First-principles data

Task: estimate the PBE result for MnO (manganous oxide) (I-4m2).
Answer: maximum local magnetic moment 3.66 μ_B, magnetization 0.00 T, spin polarization ratio at the Fermi energy (absolute value) 0.0 % and FM stabilisation energy against the most favourable competing order -403 meV per magnetic atom
In experiments on MnO (rock-salt, Fm-3m), the ordered moment is 4.7 μB (for Mn).

Task: estimate the PBE result for Mn2Hf3O8 (C2/m).
Answer: maximum local magnetic moment 3.87 μ_B and magnetization 0.00 T

Q: What does r²SCAN give for CeSn3 (Pm-3m)?
A: The maximum local magnetic moment is 0.98 μ_B and the spin polarization ratio at the Fermi energy (absolute value) is 0.0 %.

Q: What does r²SCAN give for Gd2Ni2Al (Immm) (remark: the magnetic order is undecided)?
A: The maximum local magnetic moment is 7.19 μ_B and the spin polarization ratio at the Fermi energy (absolute value) is 17 %.

Task: estimate the r2SCAN+U result for BaMoO3 (P4/mbm).
Answer: maximum local magnetic moment 1.01 μ_B, magnetization 0.00 T and FM stabilisation energy against the most favourable competing order -173 meV per magnetic atom

Task: estimate the r2SCAN+U+rVV10 result for Li5Cr2O7 (C2/c).
Answer: maximum local magnetic moment 1.64 μ_B, magnetization 0.00 T and FM stabilisation energy against the most favourable competing order -2 meV per magnetic atom

Task: estimate the r2SCAN+rVV10 result for MnNH (P4/nmm).
Answer: maximum local magnetic moment 3.55 μ_B, magnetization 0.00 T and FM stabilisation energy against the most favourable competing order -666.5 meV per magnetic atom

Task: estimate the r2SCAN+U result for FeO2 (iron dioxide) (Pa-3).
Answer: maximum local magnetic moment 3.95 μ_B, magnetization 0.00 T and spin polarization ratio at the Fermi energy (absolute value) 0.0 %